{"compound": "Pr5Si3O12N", "space_group": "P6_3/m, no. 176", "method": "r2SCAN", "remark": "4f moments left out", "magnetic moment [Bohr magnetons per atom]": 0.00}
{"compound": "Na-jarosite (NaFe3(SO4)2(OH)6)", "method": "r2SCAN", "remark": "the magnetic order is undecided", "magnetic moment [Bohr magnetons per atom]": 0.19}
{"compound": "Tl2PbHfS4", "space_group": "C2/c, no. 15", "method": "r²SCAN+rVV10", "magnetic moment [Bohr magnetons per atom]": 0.00}
{"compound": "Cs3RbTe4", "space_group": "Pmc2_1, no. 26", "method": "r²SCAN+rVV10", "magnetic moment [Bohr magnetons per atom]": 0.00}
{"compound": "AlSi4C4N", "space_group": "R3m, no. 160", "method": "r²SCANh", "magnetic moment [Bohr magnetons per atom]": 0.00}
{"compound": "defect chalcopyrite mercury indium selenide", "method": "PBE", "magnetic moment [Bohr magnetons per atom]": 0.00}
{"compound": "MgAu2Cl4", "space_group": "C2/m, no. 12", "method": "r²SCAN+rVV10", "magnetic moment [Bohr magnetons per atom]": 0.00}
{"compound": "Gd2O2Br", "space_group": "I4/mmm, no. 139", "method": "r²SCAN+rVV10", "magnetic moment [Bohr magnetons per atom]": 0.00}
{"compound": "CaCoN", "space_group": "P4/nmm, no. 129", "method": "r2SCAN", "magnetic moment [Bohr magnetons per atom]": 0.00}
{"compound": "Li2Co5O8", "space_group": "C2/m", "method": "r²SCAN+U", "magnetic moment [Bohr magnetons per atom]": 0.00}
{"compound": "nickel(II) sulfide", "space_group": "P4_2/mmc, no. 131", "method": "r2SCAN", "magnetic moment [Bohr magnetons per atom]": 0.00}
{"compound": "β-chromium oxyhydroxide", "space_group": "Pmn2_1, no. 31", "method": "r²SCAN+rVV10", "magnetic moment [Bohr magnetons per atom]": 0.00}